DFT results

| crystal | space group | case | theory | remark | result |
|---|---|---|---|---|---|
| Bi₂HgO₄ | C2/m | - | PBEsol+D3(BJ) | doubtful | hole mass (harmonic mean over directions) 4.535 m_e |
| double perovskite NbAlSr₂O₆ | - | +2.25% isotropic strain within the (111) plane | PBEsol | doubtful: the result may have an error that comes from the set-up or the analysis | hole mass (harmonic mean over directions) 1.216 m_e |
| AlInY₃N₅ | R3m | - | PBEsol | - | hole mass (harmonic mean over directions) 0.627 m_e |
| Hg₂Cu₄SiGeS₈ | Amm2 | - | MS1 | - | hole mass (harmonic mean over directions) 0.335 m_e |
| Ca₂NCl | R3̄m | sheared by +1.5% between the [11̄00] and [112̄0] axes | TPSS | doubtful | hole mass (harmonic mean over directions) 2.364 m_e |
| In₂SrS₄ | I422 | - | MS2 | - | hole mass (harmonic mean over directions) 0.966 m_e |
| Li₂GeF₆ | P321 | - | HISS | doubtful | hole mass (harmonic mean over directions) 5.005 m_e |
| C₅H₁₀N₂Te₂ | C2/c | P = 6 GPa | r2SCAN+D3(BJ) | - | hole mass (harmonic mean over directions) 0.713 m_e |
| Mn₂Ag₂MgO₆ | R3̄ | - | r2SCAN | - | hole mass (harmonic mean over directions) 1.950 m_e; largest spin moment on one atom 2.891 μB |
| Mg2LuTaO6 | R3 | - | r2SCAN | doubtful | hole mass (harmonic mean over directions) 1.965 m_e |
| VNbCu₂O₆ | R3 | -4.5% [0001] uniaxial strain, lateral dimensions fixed | WC | doubtful | hole mass (harmonic mean over directions) 2.567 m_e |
| CO₂ | Pa3̄ | P = 4 GPa | r2SCAN+D3(BJ) | doubtful | hole mass (harmonic mean over directions) 3.272 m_e |
| ordered Ga₀.₈₇₅Al₀.₁₂₅N | Cm | P = 4 GPa | mBJ | - | hole mass (harmonic mean over directions) 0.612 m_e |
| CaB₂O₃F₂ | P31m | - | EV93 | - | hole mass (harmonic mean over directions) 1.760 m_e |
| r-BN | R3m | P = 3 GPa | HSE06 | doubtful | hole mass (harmonic mean over directions) 0.858 m_e |
| CrBaO₄ | I4₁/a | uniaxially strained by -0.5% along [100] | TM | doubtful | hole mass (harmonic mean over directions) 2.461 m_e |
| Ca2SeF2 | P-3m1 | on the lattice of Ca2SF2 | HSE06 | doubtful | hole mass (harmonic mean over directions) 0.806 m_e |
| Sn₅MgO₆ | P4mm | P = 3 GPa | rev-vdW-DF2 | doubtful: the gap is so narrow that the bands may be inverted | hole mass (harmonic mean over directions) 1.727 m_e |
| ZnMg₄SSe₄ | P1 | uniaxially strained by -2% along [001] | r2SCAN | - | hole mass (harmonic mean over directions) 0.598 m_e; energy relative to the unstrained cell 1.743 meV/atom; uniaxial stress, positive in tension -1.086 GPa |
| TaNa₂CsSe₃O | Cm | P = 1 GPa | PBEsol | - | hole mass (harmonic mean over directions) 1.039 m_e |
| Cs3K3H4F2 | C2 | - | r2SCAN | doubtful | hole mass (harmonic mean over directions) 1.393 m_e |
| K3SeF | Pm-3m | - | r2SCAN | - | hole mass (harmonic mean over directions) 0.931 m_e; shear modulus (Hill average) 16.40 GPa; Young's modulus (Hill average) 40.73 GPa; elastic constant C11 59.44 GPa; elastic constant C12 9.75 GPa |
| TlIrNbLi | F4̄3m | - | MVS | - | hole mass (harmonic mean over directions) 0.277 m_e |
| Rb₂Sn₂SbBi | P3m1 | - | r2SCAN | doubtful: the gap is so narrow that the bands may be inverted | hole mass (harmonic mean over directions) 0.231 m_e |
| ZnPb₄S₅ | I4 | lattice fixed to that of Pb₄CdS₅ | r2SCAN | doubtful | hole mass (harmonic mean over directions) 0.521 m_e |
| 1T-HfS₂ | P3̄m1 | uniaxially strained by -1% along [0001] | vdW-DF-C09 | - | hole mass (harmonic mean over directions) 0.578 m_e; energy relative to the unstrained cell 0.309 meV/atom; uniaxial stress, positive in tension -0.478 GPa |
| Bi₂BaO₆ | P3̄1m | - | r2SCAN | doubtful | hole mass (harmonic mean over directions) 4.645 m_e |
| dolomite (MgCaC₂O₆) | - | - | optB88-vdW | doubtful | hole mass (harmonic mean over directions) 4.084 m_e |
| Al₅In₂P₆As | R3m | +0.75% isotropic strain within the (112̄0) plane | PBEsol | - | hole mass (harmonic mean over directions) 0.320 m_e; energy relative to the unstrained cell 1.182 meV/atom; mean in-plane stress, positive in tension 1.157 GPa |
| GaAgS₂ | P3m1 | uniaxially strained by -3% along [112̄0] | LDA | - | hole mass (harmonic mean over directions) 0.609 m_e; energy relative to the unstrained cell 5.630 meV/atom; uniaxial stress, positive in tension -1.307 GPa |
| SiCl₃At | Pmn2₁ | lattice fixed to that of SiBr₃At | HSE06+D3 | doubtful | hole mass (harmonic mean over directions) 4.921 m_e |
| C34H44 | P-1 | - | HSE06+D3 | doubtful | hole mass (harmonic mean over directions) 6.714 m_e |